Calculated properties

trigonal V2W2S7Te (space group P3m1, trigonal); r2SCAN+D3(BJ); mass per unit volume 6.140 g/cm³; nearest-neighbor distance averaged over all atoms 2.405 angstrom; a 3.211 angstrom; c-axis length 24.88 angstrom; mean distance between the V site and its first-shell neighbors 2.345 angstrom
rhombohedral LaCoSbS (space group R-3m); DFT (r2SCAN); mass per unit volume 5.969 g/cm³; nearest-neighbor distance averaged over all atoms 2.583 angstrom; a 4.390 angstrom; c-axis length 35.17 angstrom; ⟨d<sub>NN</sub>⟩ (Co site, 4-fold coordination) 2.540 angstrom
Cd6MnTe7 (space group R3m); DFT (r2SCAN); mass per unit volume 5.520 g/cm³; nearest-neighbor distance averaged over all atoms 2.820 angstrom; a 4.625 angstrom; c-axis length 79.06 angstrom; ⟨d<sub>NN</sub>⟩ (Mn site, 4-fold coordination) 2.774 angstrom
orthorhombic Fe<sub>5</sub>Pt<sub>4</sub>Co (space group Pmmm); DFT-PBEsol; mass per unit volume 14.38 g/cm³; nearest-neighbor distance averaged over all atoms 2.561 angstrom; a 2.664 angstrom; cell length b 3.650 angstrom; c-axis length 13.29 angstrom; ⟨d<sub>NN</sub>⟩ (Co site, 12-fold coordination) 2.573 angstrom
alpha-ThSi2-type lanthanum disilicide; DFT (r2SCAN); mass per unit volume 4.944 g/cm³; nearest-neighbor distance averaged over all atoms 2.605 angstrom; a 4.371 angstrom; c-axis length 13.72 angstrom; ⟨d<sub>NN</sub>⟩ (La site, 12-fold coordination) 3.251 angstrom [experiment: density 5.14 g/cm³ (tetragonal, theoretical density), a = 4.281, c = 13.75 Å (α-ThSi2 type)]
Ba4Zn6TlCdSn8 (space group I-42m); DFT (r2SCAN); mass per unit volume 6.816 g/cm³; nearest-neighbor distance averaged over all atoms 2.941 angstrom; ⟨d<sub>NN</sub>⟩ (Cd site, 4-fold coordination) 2.855 angstrom
trigonal LiYbAu<sub>2</sub>P<sub>2</sub> (space group P-3m1); DFT (r2SCAN); mass per unit volume 9.498 g/cm³; nearest-neighbor distance averaged over all atoms 2.595 angstrom; a 4.155 angstrom; c-axis length 7.435 angstrom; ⟨d<sub>NN</sub>⟩ (Au site, 7-fold coordination) 2.734 angstrom
hexagonal WNb<sub>3</sub>Se<sub>8</sub> (space group P-6m2); r2SCAN+D3(BJ); mass per unit volume 6.964 g/cm³; nearest-neighbor distance averaged over all atoms 2.580 angstrom; a 3.414 angstrom; c-axis length 25.86 angstrom; ⟨d<sub>NN</sub>⟩ (Nb site, 6-fold coordination) 2.588 angstrom